Computed values

Compound	Case	Functional	Remark	ν̃_harm [cm⁻¹]
OH-terminated α-cristobalite SiO2(101) with 4.9 single Si-OH groups per nm²	band of the Si-O stretch of OH bonded to Hf and Si (one mode per cell) at the reacting site after the step O-HfCl3* + H2Se → O-HfCl2(SeH)* + HCl (earlier: HfCl4 binds at O-H and loses Cl as HCl), 1.6 nm² cell	PBEsol	such values missed their lab check in r2SCAN+rVV10; the product may have lower forms	801